{"compound": "Cs2KTiF6", "space_group": "Fm-3m", "system": "(111) plane strained biaxially by -0.75%", "method": "PET-OMat-S (machine-learned potential)", "strain energy Es [meV/atom]": 0.309, "average in-plane stress (σxx + σyy)/2 (tensile > 0) [GPa]": -0.340}
{"compound": "BaAg2GeSSe3", "space_group": "Cm", "system": "[100] axis strained uniaxially by -2.25%", "method": "r2SCAN meta-GGA", "strain energy Es [meV/atom]": 1.299, "tension-positive uniaxial stress [GPa]": -0.684}
{"compound": "β-plumbic oxide", "space_group": "P42/mnm", "system": "+4.5% [001]/[110] shear strain", "method": "r2SCAN meta-GGA", "strain energy Es [meV/atom]": 4.280, "shear stress [GPa]": 2.152}
{"compound": "C40 NbSi2", "space_group": "P6222", "system": "+3% biaxial strain in the (10-10) plane", "method": "PET-OMat-S (machine-learned potential)", "strain energy Es [meV/atom]": 30.87, "average in-plane stress (σxx + σyy)/2 (tensile > 0) [GPa]": 10.60}
{"compound": "TiNb2Mn3", "space_group": "P4/mmm", "system": "+3.6% uniaxial strain along [001]", "method": "r2SCAN meta-GGA", "remark": "doubtful", "strain energy Es [meV/atom]": 17.75}
{"compound": "Ba3Sc4O9", "space_group": "R-3", "system": "-3% biaxial strain in the (0001) plane", "method": "DFT (PBEsol)", "strain energy Es [meV/atom]": 25.45, "average in-plane stress (σxx + σyy)/2 (tensile > 0) [GPa]": -9.774}
{"compound": "Co9ZnGa2", "space_group": "P4/mmm", "system": "(001) plane strained biaxially by -1.5%", "method": "CHGNet 0.3.0 (machine-learned potential)", "strain energy Es [meV/atom]": 2.007, "average in-plane stress (σxx + σyy)/2 (tensile > 0) [GPa]": -1.904}
{"compound": "Ni3ZnO7", "space_group": "R-3", "system": "(0001) plane strained biaxially by +1%", "method": "r2SCAN meta-GGA", "strain energy Es [meV/atom]": 2.161, "average in-plane stress (σxx + σyy)/2 (tensile > 0) [GPa]": 3.649}
{"compound": "VPd2", "space_group": "Immm", "system": "(010) plane strained biaxially by -1%", "method": "MEAM (force field)", "strain energy Es [meV/atom]": 1.565, "average in-plane stress (σxx + σyy)/2 (tensile > 0) [GPa]": -1.778}
{"compound": "YTa7O19", "space_group": "P-6c2", "system": "+1.5% biaxial strain in the (0001) plane", "method": "PET-OMAD-S+D3(BJ) (machine-learned potential)", "strain energy Es [meV/atom]": 7.164, "average in-plane stress (σxx + σyy)/2 (tensile > 0) [GPa]": 6.152}
{"compound": "Li7Mg5Ni4Ag2", "space_group": "Cm", "system": "(001) plane strained biaxially by +1%", "method": "PET-OMAD-S (machine-learned potential)", "strain energy Es [meV/atom]": 0.944, "average in-plane stress (σxx + σyy)/2 (tensile > 0) [GPa]": 1.008}
{"compound": "LiCo2IO6", "space_group": "R3", "system": "(10-10) plane strained biaxially by -0.75%", "method": "CHGNet 0.3.0 (machine-learned potential)", "remark": "doubtful: the cells may differ in a second way, such as a distortion that only some of them made, so their differences needn't come from the stated change", "strain energy Es [meV/atom]": 0.638, "average in-plane stress (σxx + σyy)/2 (tensile > 0) [GPa]": -1.297}
{"compound": "magnesium methanide", "space_group": "Fm-3m", "system": "[111] axis strained uniaxially by -1%", "method": "vdW-DF-cx", "strain energy Es [meV/atom]": 0.780, "tension-positive uniaxial stress [GPa]": -1.205}
{"compound": "RuCo5Cu2", "space_group": "P-6m2", "system": "+1.12% [11-20]/[0001] shear strain", "method": "MACE-MPA-0 (machine-learned potential)", "strain energy Es [meV/atom]": 0.304, "shear stress [GPa]": 0.741}
{"compound": "iridium monosilicide", "space_group": "P21/c", "system": "(001) in-plane biaxial strain of +2.4%, no out-of-plane cell relaxation", "method": "HSE06 hybrid DFT", "strain energy Es [meV/atom]": 27.06, "average in-plane stress (σxx + σyy)/2 (tensile > 0) [GPa]": 12.43}
{"compound": "Mg2TiSiN4", "space_group": "Pmn21", "system": "(001) plane strained biaxially by +0.5%", "method": "r2SCAN meta-GGA", "strain energy Es [meV/atom]": 0.468, "average in-plane stress (σxx + σyy)/2 (tensile > 0) [GPa]": 1.469}
{"compound": "OsReO6", "system": "sheet, +0.8% biaxial strain in its plane", "method": "r2SCAN meta-GGA", "remark": "doubtful: two programs disagree under PBEsol", "strain energy Es [meV/atom]": 2.197}
{"compound": "ordered Sn0.5Ge2Si0.5N4", "space_group": "Pm", "system": "+3.6% [100]/[010] shear strain", "method": "r2SCAN meta-GGA", "strain energy Es [meV/atom]": 2.771, "shear stress [GPa]": 1.950}
{"compound": "Fe5PtPd3Ni", "space_group": "P4mm", "system": "-1.5% biaxial strain in the (100) plane, other dimensions held", "method": "DFT (PBEsol)", "remark": "doubtful", "strain energy Es [meV/atom]": 9.489}
{"compound": "TiRhCu2", "space_group": "I4/mmm", "system": "+3% uniaxial strain along [100], other dimensions held", "method": "r2SCAN meta-GGA", "remark": "doubtful", "strain energy Es [meV/atom]": 8.341}
{"compound": "Y2WMoSi2C", "space_group": "Cm", "system": "[001] axis strained uniaxially by -2%", "method": "PET-OMAD-S (machine-learned potential)", "strain energy Es [meV/atom]": 2.488, "tension-positive uniaxial stress [GPa]": -2.334}
{"compound": "Sr4Ag3Sn", "space_group": "Pmm2", "system": "(001) plane strained biaxially by +1%", "method": "DFT (PBEsol)", "remark": "doubtful", "strain energy Es [meV/atom]": 0.876}
{"compound": "Ba2PtNi3", "space_group": "R-3m", "system": "+1% uniaxial strain along [0001]", "method": "PET-OMat-S (machine-learned potential)", "strain energy Es [meV/atom]": 0.534, "tension-positive uniaxial stress [GPa]": 0.882}
{"compound": "LiScTaCoCu2Al3", "space_group": "Pm", "system": "(001) plane strained biaxially by -0.8%", "method": "PET-MAD-S 1.6 (machine-learned potential)", "strain energy Es [meV/atom]": 1.054, "average in-plane stress (σxx + σyy)/2 (tensile > 0) [GPa]": -1.398}